Task: estimate the rev-vdW-DF2 result for OH adsorbed on Mo(110) already carrying 5.3 Cl adatoms per square nanometre (surface cell area 1.12 nm²) (remark: this method missed its lab check on clean surfaces).
Answer: ΔE$_{form}$ (ref. H$_2$O(g) and H$_2$(g)) -1.09 eV and change in adsorption energy relative to the clean surface (positive = weaker binding) 0.33 eV

Task: estimate the HSE06 (partly with r2SCAN force constants) + T-matrix and Boltzmann transport result for hafnium-site indium in monoclinic hafnium(IV) oxide in P2$_1$/c, monoclinic (net charge -1 per defect, number density 1 x 10^20/cm^3, scattering by free charge carriers excluded) (remark: the same calculation in r2SCAN missed its lab check on dopants that give free carriers; the defect's scattering is probably a little low; the host's anharmonic force constants fit less well than usual).
Answer: average phonon-defect scattering rate at 1.5 THz due to force-constant changes only 1.1 ns⁻¹, average phonon-defect scattering rate at 2 THz due to force-constant changes only 3.9 ns⁻¹, average phonon-defect scattering rate at 3 THz due to force-constant changes only 20 ns⁻¹, average phonon-defect scattering rate at 4 THz due to force-constant changes only 21 ns⁻¹, average phonon-defect scattering rate at 6 THz due to force-constant changes only 31 ns⁻¹ and average phonon-defect scattering rate at 8 THz due to force-constant changes only 49 ns⁻¹

Task: estimate the DD-PBE0 on HSE06 geometries result for gallium-site chromium in indium gallium zinc oxide in P2/m, monoclinic (Ga and Zn ordered in rows, charge 0, spin 3/2, about Cs symmetry, nucleus: Ga with 5 O at 1.90 to 2.14 Å, 3.06 Å from the atom with the most spin) (remark: the isotropic part lacks core polarization).
Answer: ⁶⁹Ga isotropic hyperfine coupling 27.7 MHz and Ga-69 dipolar hyperfine constant A$_{dip}$ (A∥ = A$_{iso}$ + 2A_dip) 1.14 MHz

Task: estimate the CCSD(T)//ωB97X-D3(BJ) result for the gas-phase ion-pair formation e⁻ + MoO2HCl → Mo(O)HCl⁺ (rearranged) + O⁻ + e⁻ (remark: not checked against measurements; some of this molecule's thresholds have a large triples correction).
Answer: 0 K thermochemical threshold energy 13.69 eV

Q: What does r2SCAN+rVV10 give for the reaction O-SiH2(NEt2)* → O-SiH3* + EtN=CHMe (β-hydride elimination; following O-H* + SiH2(NEt2)2 → O-SiH2(NEt2)* + HNEt2; the grafted Si is bonded to one O of the surface) on α-cristobalite SiO$_2$(101) with 4.9 single Si-OH groups per nm² (1.63 nm² surface cell) (remark: not checked against measurements)?
A: The ΔE$_{rxn}$ (separated products) is 2.17 eV, the ΔE$_{rxn}$ (separated products, best site found) is 2.12 eV, the reaction energy ΔE before by-product desorption, products adsorbed is 1.40 eV and the energy needed to release the adsorbed product into the gas phase is 0.77 eV.

Q: What does r2SCAN give for N bound to a monovacancy in elemental rhodium in Fm$\bar{3}$m, cubic (vacancy creation plus N insertion beside 5 Rh, NH$_3$ dissociating to supply N and give off H$_2$) (remark: not checked against measurements)?
A: The E$_{sol}$ (no ZPE) is 3.65 eV and the ZPE-corrected solution energy is 3.23 eV.

Q: What does r2SCAN+rVV10 give for AlEt3 adsorbed on bare TiN(111), ending in Ti (coverage 1.08 per nm², intact) (remark: the program warned about an electronic state; the slab's magnetism is unchecked; the slab's magnetism is probably much exaggerated; at best metastable, as a reacted form is lower in r2SCAN+rVV10)?
A: The shortest bond from adsorbate Al to surface Ti is 2.67 Å, the shortest bond from adsorbate C to surface Ti is 2.42 Å, the shortest bond from adsorbate H to surface Ti is 1.96 Å, the largest change in aluminum-carbon bond length on adsorption is 0.165 Å, the largest change in carbon-hydrogen bond length on adsorption is 0.145 Å and the largest change in C–C bond distance upon adsorption is 0.015 Å.

Task: estimate the vdW-DF2 result for PhSH adsorbed on Ru(0001), with a quarter layer of O in hcp hollows (2×2) (coverage 0.99 per nm², reacted: split into C6H5S (on O and Ru) and H (on Ru), 1 S-H bond opened) (remark: not checked against measurements; other products may be lower).
Answer: E$_{ads}$ for reactive adsorption from the gas phase (negative if exothermic) -0.13 eV

Task: estimate the detailed balance with unit sticking on rev-vdW-DF2 result for HN(CH3)2 adsorbed on Si-terminated NbSi2(10-12) (remark: this method missed its lab check on binding energies).
Answer: log10 of the thermal desorption rate constant k$_{des}$ in s⁻¹ at 200 °C 5.4, log10 of the thermal desorption rate constant k$_{des}$ in s⁻¹ at 300 °C 7.3 and log10 of the thermal desorption rate constant k$_{des}$ in s⁻¹ at 400 °C 8.6

Q: What does r2SCAN+rVV10 give for the reaction N-H* + Mo(NMe2)4 → N-Mo(NMe2)3* + HNMe2 (Mo(NMe2)4 = tetrakis(dimethylamido)molybdenum) on a-Si$_3$N$_4$ slab terminated by NH$_2$ (4.3 nm⁻²) and NH (4.3 nm⁻²) (1.16 nm² supercell) (remark: not checked against measurements; a structure isn't fully relaxed; its edge-sharing tetrahedra may be unusually reactive; one patch of a glass that a learned potential made; the gaseous product is hardly bound there; the slab has a lower form)?
A: The reaction energy to the adsorbed products, relative to the separated reactants is -0.35 eV.

Q: What does transition-state theory on HSE06-D3(BJ)//r2SCAN+rVV10 give for the reaction [C4H9S]* + MoO2Cl2 → Cl* + [C4H9S]MoO2Cl at a full inhibitor layer of butanethiol (bound by BuSH + OH* → C4H9S* + H2O; 3.1 per nm²), less one molecule per cell, on a-Ta$_2$O$_5$ with an OH site density of 4.7 sites/nm² (1.27 nm² supercell, gas pressure 10 Pa) (remark: not checked against measurements; one patch of a glass that a learned potential made; the slab has a lower form; with estimated vibrations)?
A: The Arrhenius activation energy of the reaction from the adsorbed state at 400 °C is 0.49 eV, the log10(k/s⁻¹) from the adsorbed state at 400 °C is 9.2, the log10 of the reverse rate constant in s⁻¹ at 400 °C is 8.9, the Arrhenius activation energy for product desorption into the gas phase at 400 °C is 1.26 eV, the base-10 logarithm of the product desorption rate constant in s⁻¹ at 400 °C is 10.1 and the log10 of the fraction of impinging molecules that react at 400 °C is -0.3.

Task: estimate the PBE0-D3(BJ)//ωB97X-D3(BJ) result for the exchange reaction WCl$_5$(g) + AlI$_3$(g) → WCl$_4$I(g) + AlClI$_2$(g) (remark: not checked against measurements; strong spin-orbit coupling is left out).
Answer: H(products) − H(reactants) at 298 K -12.7 kJ/mol

Q: What does scalar-relativistic r2SCAN give for a two-atom system of uncharged Ne and Co in free space (unrestricted formalism, lowest electronic state obtained)?
A: The ⟨S²⟩ at 0.15 Å is 0.76, the ⟨S²⟩ at 0.2 Å is 0.76, the ⟨S²⟩ at 0.25 Å is 0.75, the ⟨S²⟩ at 0.3 Å is 0.75, the ⟨S²⟩ at 0.35 Å is 0.78 and the ⟨S²⟩ at 0.4 Å is 0.78.

Q: What does ωB97M-V/SMD//B3LYP-D4 give for the aqueous cleavage of the Al-O bond of Al(OH)2(H2O)-OSi(OH)3 (a cluster model of a silicate of Al) by two HF (explicit solvation by 3 extra waters, 1 molar etchant in preassociated form, bond from metal to entering group formed first) (remark: this method missed its lab check; the metal has fewer neighbors than in many solids, so may react far more easily than its film; the metal may hold too few waters; ωB97M-V's barriers on metals are below measured ones; forms with a further bridge, which can be much lower, were left out)?
A: The free energy of activation ΔG$_{act}$ (25 °C, max. rise from reactants or any prior minimum) is 44.3 kJ/mol and the decadic logarithm of the Eyring–Polanyi rate per bond in s⁻¹ at 25 °C with the pre-formed etchant complex at 1 mol dm⁻³ is 5.0.

Task: estimate the ωB97M(2) with measured sublimation enthalpies result for the reaction Ir(MeCp)(chd)(g) + 9/2 CH3CH2OH(g) → Ir(s) + 9/2 CH3CHO(g) + 6 C2H4(g) (chd: 1,3-cyclohexadiene) (remark: the same calculation in ωB97M-V missed its lab check).
Answer: reaction enthalpy ΔH at T = 298 K 5.19 eV

Q: What does r2SCAN+rVV10 give for a 4-layer MoS$_2$ nanosheet in an AbA-BcB-CaC-BcB arrangement (stacking written from the bottom layer up, anion sites capitalized) (remark: not checked against measurements)?
A: The interlayer binding energy per unit area per interface is 22.05 meV Å⁻².